Simulation summary

[DFT-PBE] rock-salt indium nitride, (0 0 1) facet, 11.6 Å thick film (remark: doubtful): DOS within ~0.2 eV of EF = 0.068 states/eV per atom
[DFT-r2SCAN] In (indium) (Im3̄m): DOS within ~0.2 eV of EF = 0.456 states/eV per atom, ⟨vF⟩ = 15.35 10⁵ m/s
[DFT-PBEsol] BGaSb₂ (R3m), (112̄0) facet, 6.0 Å thick film (remark: doubtful): DOS within ~0.2 eV of EF = 0.114 states/eV per atom
[DFT-r2SCAN] FeTi2S4 (C2/m), (001) surface, 15.0 Å film (remark: doubtful): DOS within ~0.2 eV of EF = 0.412 states/eV per atom
[DFT-PBEsol] NiAs-type SnCu (P63/mmc): DOS within ~0.2 eV of EF = 0.329 states/eV per atom, ⟨vF⟩ = 11.60 10⁵ m/s
[DFT-PBEsol] PbPdRuZn (P4mm): DOS within ~0.2 eV of EF = 0.431 states/eV per atom, ⟨vF⟩ = 4.785 10⁵ m/s, arithmetic mean of the Voigt and Reuss shear moduli = 42.55 GPa, Young's modulus (Voigt–Reuss–Hill average) = 116.7 GPa, second-order elastic constant C11 = 199.3 GPa, second-order elastic constant C12 = 134.0 GPa
[DFT-PBE] 4H-Ag (P63/mmc), (0001) surface, 7.2 Å film: DOS within ~0.2 eV of EF = 0.305 states/eV per atom
[DFT-r2SCAN] Au₄Ti (I4/m), (0 0 1) facet, 7.9 Å thick film: DOS within ~0.2 eV of EF = 0.575 states/eV per atom